Formula; Case; Theory; Surface energy [J/m2]
Cu3Au-type NbIr₃; (111) face, 9.1 Å film; DFT (PBE); 2.56